{"formula": "Ga substituting for one Ti atom at a depth of 0.8 Å in Si/Ti-terminated TiSi(210)", "case": "lattice parameters b < c < a", "xc": "rev-vdW-DF2", "vertical offset of Ga above the highest atoms of the clean substrate [Å]": -0.34, "Ga displacement from the ideal lattice site [Å]": 0.51, "shortest d(Ga–Si) [Å]": 2.60, "shortest d(Ga–Ti) [Å]": 3.08, "Bader charge of the gallium atom [e]": 0.18, "largest shift in a host atom's position [Å]": 0.16}